At the DFT-HSE06 level, Cu2 Ga2 La1 in P4/nmm shows a N(E) within ~0.2 eV of E$_{F}$ of 0.514 states/eV per atom. According to PBEsol+DMFT, C2 Cr3 N3 Ta2 in P3m1 (biaxially strained by -2.25% in the (0001) plane) has a theoretical energy gap of 0.00 eV. At the rVV10 level, C6Cl4S6Ru2 in C2/m (at 2 GPa) shows a harmonic mean of the directional hole effective masses of 1.101 m₀. At the DFT-r2SCAN level, Co5 Ta3 in Cmmm (ε = -3.6% along [010], all other strain components zero) shows a mean nearest-neighbor separation of 2.486 angstrom, a minimum distance from Co to its nearest neighbors of 2.460 angstrom and a longest center-to-vertex distance in the Co coordination polyhedron of 2.707 angstrom. According to DFT-HSE06, MgMoF6 in R-3 has a total magnetic moment per atom of 0.25 Bohr magnetons per atom. According to DFT-r2SCAN, Al2 Co2 Fe1 Ir1 Ti2 in P$\bar{4}$m2 (remark: doubtful) has an elastic tensor component C$_{13}$ of 117.4 GPa, an elastic tensor component C$_{33}$ of 296.3 GPa, an elastic tensor component C$_{44}$ of 141.8 GPa, a largest single-site spin moment (m$_{max}$) of 1.120 Bohr magnetons, a Poisson's ratio (Voigt–Reuss–Hill average) of 0.227 and a polycrystalline P-wave velocity of 6.330 km/s. According to DFT-r2SCAN, Rh7 Sn3 in C2/m (under uniaxial strain of -1.5% in the [010] direction) has a N(E) within ~0.2 eV of E$_{F}$ of 0.580 states/eV per atom, a strain energy of 1.984 meV/atom and a uniaxial stress σ (positive in tension) of -2.603 GPa. According to MACE-MPA-0 (machine-learned potential), Cd3 Hg2 S1 Se4 in R3m has an elastic tensor component C$_{44}$ of 11.12 GPa, a Poisson's ratio (Voigt–Reuss–Hill average) of 0.357, a polycrystalline P-wave velocity of 3.067 km/s, a transverse sound velocity v$_{t}$ of the polycrystalline aggregate of 1.448 km/s and a Debye temperature from elastic wave velocities of 156.5 K.